formula; symmetry; case; functional; result
orthorhombic C5H5Br2N; No. 29; under an applied pressure of 6 GPa; GW (G0W0@r2SCAN); calculated direct gap E_g,dir 4.202 eV
trigonal Mo3NbAl2N2; No. 156; -; PET-MAD-S 1.6 (machine-learned potential); lowest optical phonon frequency at Γ (imaginary shown as negative) 69.38 cm^-1